{"compound": "a CuInP2S6-type monolayer of CuInP2S6 at the transition state of uniform reversal with its dipole opposite to the polar form's", "system": "the polar form is taken with its dipole pointing up, in an applied vertical field D/ε0, positive upward, atoms held fixed", "method": "r²SCAN+rVV10", "remark": "not checked against measurements", "energy relative to its polar form at -2 V/nm [meV per 10-atom cell]": 226.60, "energy relative to its polar form at -1 V/nm [meV per 10-atom cell]": 236.23, "energy relative to its polar form at -0.4 V/nm [meV per 10-atom cell]": 242.07, "energy relative to its polar form at 0 V/nm [meV per 10-atom cell]": 245.99, "energy relative to its polar form at 0.4 V/nm [meV per 10-atom cell]": 249.93, "energy relative to its polar form at 1 V/nm [meV per 10-atom cell]": 255.88}